Calculated properties

transition-state theory on rev-vdW-DF2//r2SCAN+rVV10 (no better than guessing on published processes) run on bare W(110) versus amorphous Si3N4 with 4.3 NH2 and 4.3 NH per nm², initial uptake of Mo(CO)6 after the inhibitor 1,2,4-triazole (100 Pa; a layer with a one-molecule gap in each cell wherever it stays), precursor at 10 Pa (remark: this method missed its lab check on sticking probabilities; first steps on ideal surfaces, not a film's selectivity; one patch of a glass that a learned potential made; the slab has a lower form; this approach missed its lab check on selectivity; uptake on W(110) may be too high) finished: log10 of the uptake rate on W(110) over that on Si3N4 (150 °C) = 13.2, log10 of the uptake rate on W(110) over that on Si3N4 (250 °C) = 11.5, log10 of the uptake rate on W(110) over that on Si3N4 (350 °C) = 10.3